Crystal & System & Method & Remark & Result \\
\hline
Si(100)-(2×1) surface with one NH$_{2}$ and one H per dimer (all NH$_{2}$ on the same side of the dimer row) & etch step (*Si)2(*SiH)Si(NH2) + HF(g) + H2O(g) → (*Si)2SiF(NH2) + *SiH2 + H2O(g) (HF breaking the Si-Si dimer bond, with H2O as the proton's relay), computational cell spanning 1.18 nm² in the surface plane & transition-state theory on HSE06-D3(BJ)//r2SCAN+rVV10 & r2SCAN+rVV10 missed its lab check on barriers & log base 10 of the per-second reaction rate constant of the adsorbed species at 25 °C -21.4; log base 10 of the per-second reaction rate constant of the adsorbed species at 250 °C -6.9; log base 10 of the per-second reaction rate constant of the adsorbed species at 600 °C 0.8 \\
otherwise clean Si(001)-2×1, with its top three layers of Ge & reaction Cl* + H* → HCl(g) (recombinative desorption) at the two atoms of one dimer (Ge-Cl and Ge-H), cell cross-section 2.36 nm² parallel to the surface & transition-state theory on RPBE//r2SCAN+rVV10 & r2SCAN+rVV10 missed its lab check on barriers & base-10 logarithm of the barrier-crossing rate constant in s⁻¹ at 400 °C 1.4; base-10 logarithm of the barrier-crossing rate constant in s⁻¹ at 600 °C 4.2; base-10 logarithm of the barrier-crossing rate constant in s⁻¹ at 800 °C 5.9; base-10 logarithm of the barrier-crossing rate constant in s⁻¹ at 1000 °C 7.1 \\
low-cristobalite SiO$_{2}$(101) carrying 4.9 single silanol (≡Si–OH) sites per nm² & etch step (*O)Si(OH)3 + H2O(g) + NH3(g) → *OH + NH3(g) + Si(OH)4(g) (H2O breaking the last Si-O back bond, with NH3 as the proton's relay; once the site has reacted with 2 H2O), computational cell spanning 1.63 nm² in the surface plane & transition-state theory on RPBE//r2SCAN+rVV10 & r2SCAN+rVV10 missed its lab check on barriers; the products lie above the transition state & log base 10 of the per-second reaction rate constant of the adsorbed species at 25 °C -11.5; log base 10 of the per-second reaction rate constant of the adsorbed species at 250 °C -1.5; log base 10 of the per-second reaction rate constant of the adsorbed species at 600 °C 3.8 \\